DFT results

Within ωB97X-D3(BJ), gaseous WCl5(py)⁻ (triplet, anion of: pentachloro(pyridine)tungsten) is found to have a highest Hirshfeld spin population on one Cl atom of 0.14 and a Hirshfeld spin population on the pyridine ligand of 0.09.
gaseous WCl5(NEt2)⁻ (doublet, anion of: pentachloro(diethylamido)tungsten) was studied in ωB97X-D3(BJ), where its highest Hirshfeld spin population on one Cl atom equals 0.06 and its Hirshfeld spin population on the diethylamido ligand equals -0.01.
Within ωB97X-D3(BJ), gaseous MoCl5(py) (name: pentachloro(pyridine)molybdenum) is found to have a highest Hirshfeld spin population on one Cl atom of 0.07 and a Hirshfeld spin population on the pyridine ligand of 0.02.
gaseous NbCl4(NHtBu)⁻ (doublet, anion of: (tert-butylamido)tetrachloroniobium) was studied in ωB97X-D3(BJ), where its highest Hirshfeld spin population on one Cl atom equals 0.06 and its Hirshfeld spin population on the tert-butylamido ligand equals 0.05.